Simulation summary

LiZrNbCu (space group Pmm2), (010) surface, 19.5 Å film | PBE | average DOS within approximately ±0.2 eV of the Fermi level 0.912 states/eV per atom
HfTa3 (space group Cmmm), (0 1 0) face, slab thickness = 11.8 Å | WC | average DOS within approximately ±0.2 eV of the Fermi level 1.445 states/eV per atom